PBEsol ΔSCF on r²SCAN+rVV10 geometries gives a Cl atom (bonded to 3 W of the surface) of the adsorbed product of the step BCl3 → BCl2* + Cl* on bare W(110) (coverage 0.88 per nm²) (remark: not checked against measurements; the product may have lower forms) a core-level Cl 2p3/2 binding-energy shift (relative to Cl bonded to B in gaseous BCl3, after adding the adsorbate-free surface's work function) of -2.24 eV.

HSE06 ΔSCF on r²SCAN+rVV10 geometries gives a Cl atom (bonded to Hf of the surface) of reacted HfCl4 (split into Cl3Hf (on Hf and O) and Cl (on Hf)) on clean a-HfO₂ slab (coverage 0.84 per nm²) (remark: not checked against measurements; one small patch, and a learned potential made the glass; other products may be lower) a core-level Cl 2p3/2 binding-energy shift (relative to Cl bonded to Hf in gaseous HfCl4) of -3.04 eV.

r²SCAN ΔSCF on r²SCAN+rVV10 geometries gives a Cl atom (bonded to Si; one of 5 alike) of intact adsorbed Si2Cl6 on (0001)-oriented β-Si₃N₄ with surface concentrations of 6.0 × 10¹⁴ OH/cm² and 6.0 × 10¹⁴ NH/cm² (coverage 0.67 per nm²) (remark: not checked against measurements; the surface is metastable, as it has a lower form; partly dissociated, with a bond stretched by over 18%; a bond of the surface opens) a core-level Cl 2p3/2 binding-energy shift (relative to Cl bonded to Si in gaseous Si2Cl6) of -1.19 eV, an initial-state part of the Cl 2p3/2 shift (relative to Cl bonded to Si in gaseous Si2Cl6) of -0.38 eV and a final-state (screening) part of the Cl 2p3/2 shift (relative to Cl bonded to Si in gaseous Si2Cl6) of -0.81 eV.

r²SCAN ΔSCF on r²SCAN+rVV10 geometries gives a Cl atom (bonded to 3 Ta of the surface) of reacted TaCl5 (split into Cl3Ta (on Ta) and 2 × Cl (on Ta)) on clean Ta(110) surface (coverage 0.81 per nm²) (remark: not checked against measurements; other products may be lower) a core-level Cl 2p3/2 binding-energy shift (relative to Cl bonded to Ta in gaseous TaCl5, a mean over 5 such atoms, after adding the adsorbate-free surface's work function) of -1.40 eV, an initial-state part of the Cl 2p3/2 shift (relative to Cl bonded to Ta in gaseous TaCl5, a mean over 5 such atoms, after adding the adsorbate-free surface's work function) of 1.05 eV and a final-state (screening) part of the Cl 2p3/2 shift (relative to Cl bonded to Ta in gaseous TaCl5, a mean over 5 such atoms, after adding the adsorbate-free surface's work function) of -2.45 eV.

HSE06 ΔSCF on r²SCAN+rVV10 geometries gives a Cl atom (in Cl3Ti; bonded to Ti, and to Ga of the surface; one of 2 alike) of the adsorbed product of the step TiCl4 → TiCl3* + Cl* on beta-Ga₂O₃ (010) (clean surface) (coverage 0.73 per nm²) (remark: not checked against measurements; the surface is metastable, as it has a lower form; the product may have lower forms) a core-level Cl 2p3/2 binding-energy shift (relative to Cl bonded to Ti in gaseous TiCl4) of -0.84 eV.